1. La12Ni6Au in #204: r2SCAN modulus of rigidity (G) 12 GPa, Young's modulus E 34 GPa
2. Fe3PdSb4 in P63/mmc: r2SCAN modulus of rigidity (G) 44 GPa, Young's modulus E 110 GPa
3. Mn3PdF8 in #3: r2SCAN+U modulus of rigidity (G) 24 GPa, Young's modulus E 66 GPa
4. AgAsS in Pnma: r2SCAN+rVV10 modulus of rigidity (G) 10 GPa, Young's modulus E 28 GPa
5. Ba2Sn2Te in #166: r2SCAN modulus of rigidity (G) 20 GPa, Young's modulus E 51 GPa
6. ordered In0.75Al0.25Bi in #111: r2SCAN+rVV10 modulus of rigidity (G) 14 GPa, Young's modulus E 36 GPa
7. BaMg3Cd2Bi4 in #164: r2SCAN modulus of rigidity (G) 16 GPa, Young's modulus E 43 GPa
8. Co2Al9 in P21/c: r2SCAN modulus of rigidity (G) 83 GPa, Young's modulus E 201 GPa